Calculated properties

- CaCd2Zn2Te5 (space group R3m), +1.5% uniaxial strain along [0001]: PET-MAD-S 1.6 (machine-learned potential) atomic volume 34.2 Å3/atom
- ThLiNTe (space group R-3m): r2SCAN+D4 orientationally averaged effective hole mass (harmonic average) 0.615 m0